Calculated properties

GaAs, chlorine substituting for arsenic (ClAs), charge +2 by r2SCAN (remark: such values missed their lab check; one k-point can split like atoms by about 0.3 eV) -> initial-state As 3d binding-energy shift from the perfect crystal (mean over 9 atoms 4.0 Å from the defect's centre) 0.53 eV, initial-state As 3d binding-energy shift from the perfect crystal (mean over 3 atoms 4.1 Å from the defect's centre) 0.54 eV
CuAu-I ordered In0.5Ga0.5As (space group P-4m2), antimony substituting for gallium (SbGa), In and Ga in alternate (001) planes (the real alloy is mostly random), charge +2 by r2SCAN (remark: such values missed their lab check; one k-point can split like atoms by about 0.3 eV) -> initial-state As 3d binding-energy shift from the perfect crystal (mean over 4 atoms 2.6 Å from the defect's centre) 1.04 eV
zinc-blende AlAs (space group F-43m), O on As's site, charge +1 by r2SCAN (remark: such values missed their lab check) -> initial-state As 3d binding-energy shift from the perfect crystal (mean over 3 atoms 3.5 Å from the defect's centre) 0.23 eV, initial-state As 3d binding-energy shift from the perfect crystal (mean over 6 atoms 3.9 Å from the defect's centre) 0.36 eV, initial-state As 3d binding-energy shift from the perfect crystal (mean over 3 atoms 4.6 Å from the defect's centre) 0.52 eV
zinc blende BAs, carbon substituting for arsenic (CAs), charge -1 by r2SCAN (remark: such values missed their lab check) -> initial-state As 3d binding-energy shift from the perfect crystal (mean over 12 atoms 3.3 Å from the defect's centre) -0.47 eV